Computed values

Crystal & System & Method & Remark & Result \\
\hline
gas-phase dissociative electron attachment e⁻ + Co(allyl)(CO)2 → Co(CO)2 + allyl⁻ & - & ωB97M-V//ωB97X-D3(BJ) & not checked against measurements & thermochemical threshold energy at 0 K 1.89 eV \\
gaseous Co(NH2)(chd)⁻ & quartet, anion of: amido(1,3-cyclohexadiene)cobalt & ωB97X-D3(BJ) & a ground state's spin is unsure & zero-point energy 3.931 eV \\